Calculated properties

Calculations on BaCdOSe (P63mc) with PBEsol yield an E_f of -1.69 eV atom⁻¹.

Calculations on HfSiGe2O8 (Pmmm) with r2SCAN+rVV10 yield an E_f of -2.48 eV atom⁻¹.

Calculations on CdBr₃ (C2) with PET-OMAD-S (machine-learned potential) yield an E_f of -0.73 eV atom⁻¹.

With WC, we obtain for Ag₅Se (P6̄2m) (remark: doubtful: it includes the strain energy of another functional's geometry) an E_f of 0.03 eV atom⁻¹.

With LDA, we obtain for B₅N₄Sb (I4̄) an E_f of -0.38 eV atom⁻¹.

With r2SCAN, we obtain for Al₂SnS (I4̄2d) an E_f of -0.36 eV atom⁻¹.

With HSE06, we obtain for RuNiGe (P4/nmm) an E_f of -0.27 eV atom⁻¹.

Calculations on ZnSiF₆ (Fm3̄m) with SCAN+rVV10 yield an E_f of -3.10 eV atom⁻¹.

With LDA, we obtain for ordered Ba₀.₅Sr₀.₅CuGa (P3̄m1) an E_f of -0.23 eV atom⁻¹.

With LDA, we obtain for BaPdO3 (R-3) (remark: doubtful: it includes the strain energy of another functional's geometry) an E_f of -1.74 eV atom⁻¹.

With vdW-DF3-opt1, we obtain for LiSnN (P6₃mc) an E_f of -0.34 eV atom⁻¹.

With r2SCAN+rVV10, we obtain for PtSe₆Br₂ (P1̄) an E_f of -0.22 eV atom⁻¹.

Calculations on Pb₄CGe₃ (P4̄m2) with HSE06 (remark: doubtful: it includes the strain energy of another functional's geometry) yield an E_f of 0.70 eV atom⁻¹.

Calculations on Cu₂SiSe₃ (Imm2) with MS1 (remark: doubtful: it includes the strain energy of another functional's geometry) yield an E_f of -0.23 eV atom⁻¹.

Calculations on Rh5Cd (P4/mmm) with r2SCAN+rVV10 yield an E_f of 0.01 eV atom⁻¹.

Calculations on LaCaNi4In2 (P-6m2) with PBEsol yield an E_f of -0.28 eV atom⁻¹.